Simulation summary

Formula & Space group & Method & Modulus of rigidity [GPa] & Elastic modulus [GPa] \\
\hline
trigonal Pd3Ca4C12 & P-3m1 & r²SCAN & 69 & 173 \\
Os2As3Se & C2/m & r2SCAN+rVV10 & 120 & 293 \\
trigonal Th2CH2 & P-3m1 & PBEsol & 52 & 136 \\
tetragonal Ba3B12Se2 & I4/mmm & r²SCAN & 54 & 129 \\
RbPbCl3 & Pnma & PBEsol & 8 & 20 \\
orthorhombic VPbO4 & Pnnm & r2SCAN+U & 29 & 75 \\
rhombohedral Na3PO3S & R3c & r²SCAN & 25 & 62 \\
Ag6(SO4)(SeO4)F2 & F-43m & r2SCAN+rVV10 & 9 & 26 \\
monoclinic Al2Ga2Ge4TeSe3 & P2/m & r2SCAN+rVV10 & 22 & 55 \\
monoclinic CuNiY5LaGe4 & P2/c & r²SCAN & 36 & 93 \\
orthorhombic Hf2O3Te & Pcca & r2SCAN+rVV10 & 52 & 128 \\
ZnPdF6 & R-3 & r2SCAN+rVV10 & 32 & 79 \\
MgCdS2 & Pna21 & r2SCAN+rVV10 & 18 & 49 \\
cubic Al3W4Ta5Ti4 & Fm-3m & PBEsol & 69 & 185 \\
Ca5Mg4N6 & P21/c & r²SCAN & 47 & 119 \\
NiAs-type vanadium phosphide & P6_3/mmc & r²SCAN & 110 & 255 \\
tetragonal AlCuLu2 & P4/mmm & PBEsol & 45 & 114 \\
rhombohedral ErTlTe2 & R-3m & r2SCAN+rVV10 & 23 & 57 \\
rhombohedral Cu12SbAs3 & R3c & r²SCAN & 35 & 94 \\
Zn2As2O7 & C2/c & r²SCAN & 38 & 96 \\
trigonal Bi18In4BeZr30N & P31m & PBEsol & 57 & 145 \\
PtTh2N2 & P-3m1 & r2SCAN+D4 & 51 & 136 \\
monoclinic GeSi7 & P2_1 & r2SCAN+rVV10 & 61 & 150 \\
tetragonal NiGe2O6 & P4_2/mnm & r2SCAN+rVV10 & 130 & 333 \\